When YScPd2 (No. 123) is calculated with PBEsol+DMFT, the largest paramagnetic-state d-shell local moment at long times is 0.000 μ_B, the largest instantaneous d-shell magnetic moment is 0.738 μ_B and the mass enhancement m*/m is 1.006. We ran rVV10 on neutral Te_i in TiSn3S6Te2 (No. 156) (36-site supercell) (remark: doubtful: the cells may differ in a second way, such as a distortion that only some of them made, so their differences needn't come from the stated change) and found that its N(E) within ~0.4 eV of EF is 0.421 states/eV per atom. When WMo2STe3Se2 (No. 8) is calculated with rev-vdW-DF2, the volume per atom is 23.0 Å³/atom. We ran PET-OMat-S (machine-learned potential) on Zn_Au in PdAuAgCu (No. 99) (1/8 substitution) and found that its ΔE_sub is -0.21 eV. We ran PBEsol on neutral Ge_Cu (site 2 of 4) in Cu9Al2Ge (No. 123) (48-atom supercell, elemental reference states) and found that its ΔEf is 0.70 eV. We ran PET-MAD-S 1.6 (machine-learned potential) on MgTi2Ga2 (No. 127) and found that its bulk modulus is 94 GPa. We ran AM05 on Mn2AlSi (No. 139) and found that its N(E) within ~0.2 eV of EF is 0.564 states/eV per atom, its mean Fermi speed is 4.711 10⁵ m/s, its spin polarization near the Fermi level is -38.85 % and its largest on-site spin moment is 2.058 μ_B. We ran r²SCAN on In_Si in beta-Sr2SiO4 (No. 14) (1/4 substitution) and found that its total magnetization of the cell is 1 μ_B and its largest on-site spin moment is 0.462 μ_B. When Mg2Ni3B (No. 166) is calculated with MS-PBEl, the N(E) within ~0.4 eV of EF is 0.432 states/eV per atom. We ran r²SCAN on Ge_Ga (9-fold site) in MnGa5 (No. 140) (1/20 substitution) and found that its cell length a is 6.417 Å, its lattice constant c is 9.718 Å, its mean dopant–neighbour distance over the 9 closest atoms is 2.764 Å and its per-atom volume change ΔV/V0 is -0.394 %. When neutral V_Ti (14-fold site) in Ti3Co (No. 63) (24-site supercell) is calculated with r²SCAN+rVV10, the N(E) within ~0.4 eV of EF is 1.210 states/eV per atom. When the (100) surface plane of LiBaGaP2 (No. 12) (d_slab = 16.2 Å) is calculated with r²SCAN+D3(BJ)-ATM, the calculated electronic band gap is 0.68 eV. We ran PBEsol on Sc2Pd2Pt2Zn3 (No. 8) and found that its volume per atom is 15.2 Å³/atom. When the (110) surface plane of Ca2ZnGa6 (No. 12) (d_slab = 5.0 Å) is calculated with MACE-MPA-0 (machine-learned potential), the surface energy σ is 0.64 J m⁻². When Sc3PdO (No. 63) is calculated with PBEsol, the volume per atom is 16.1 Å³/atom. When the (001) surface of HfPdAu2 (Pmmn) (15.0 Å film) is calculated with MS0, the WF is 4.66 eV. We ran PBEsol on neutral Ag_Zr in ScZrIrAg (No. 216) (32-site supercell) and found that its N(E) within ~0.4 eV of EF is 0.690 states/eV per atom. When CoB2O4 (No. 15) is calculated with HSE06 (remark: not the ground state; doubtful), the calculated width of the largest electronic gap close to EF is 3.214 eV. We ran r²SCAN on neutral V_F (site 1 of 3) in KTi2F7 (No. 65) (30-site supercell) and found that its mean outward displacement of first-shell atoms from the defect site is 0.060 Å and its greatest distance moved by any host atom is 0.162 Å. We ran r²SCAN on a neutral Ag-on-Zn antisite in Ag9Zn2Al (P4/mmm) (24-atom cell, from the pure elements) and found that its ΔEf is 0.05 eV. As measured, TaRh (phase not stated) has a band gap of 0 eV (a metal, no gap). We ran PBEsol+DMFT on TaRh (No. 123) and found that its calculated electronic band gap is 0.00 eV. When F_O (2-fold site) in NiZnGeO4 (No. 63) (1/16 substitution) is calculated with PBEsol (remark: not the ground state; doubtful: the moment doesn't fit the electron count, so bands are partly filled on this k-mesh), the total magnetization of the cell is 7.156 μ_B and the largest on-site spin moment is 1.515 μ_B. We ran r²SCAN+D4 on Cu_Zn (site 3 of 5) in ordered BeZnS1.6Te0.4 (No. 8) (1/10 substitution) (remark: doubtful) and found that its total magnetization of the cell is 0.249 μ_B and its largest on-site spin moment is 0.038 μ_B. When TiV5Sn2 (P-4m2) is calculated with SG4, the N(E) within ~0.4 eV of EF is 1.394 states/eV per atom. When SnCd3SSe3 (No. 42) is calculated with PBEsol, the volume per atom is 22.6 Å³/atom. When the (100) surface plane of BaGaAlTe4 (No. 125) (d_slab = 4.2 Å) is calculated with HSE12, the calculated electronic band gap is 2.92 eV. When neutral Al_Ga in ScZnGaAl (No. 47) (32-atom supercell, elemental reference states) is calculated with PET-OMat-S (machine-learned potential), the ΔEf is 0.11 eV. When the (100) surface of YAuO (P4/nmm) (9.5 Å film) is calculated with SG4 (remark: doubtful: it includes the strain energy of another functional's geometry), the surface energy σ is 1.01 J m⁻². We ran WC on ordered Ba0.5Sr0.5LiBiTe3 (No. 6) and found that its average electron effective mass is 0.20 m₀. When C substituting for O in corundum-type Ti2O3 (R-3c) (1 in 24) is calculated with MACE-MPA-0 (machine-learned potential), the ΔE_sub is 4.34 eV. When Ag_Mg in MgV2O4 (No. 74) (1/4 substitution) is calculated with r²SCAN, the ΔE_sub is 5.51 eV. We ran mBEEF on the (100) surface of RuPt4Pd3 (I4/mmm) (9.7 Å film) and found that its N(E) within ~0.2 eV of EF is 1.577 states/eV per atom.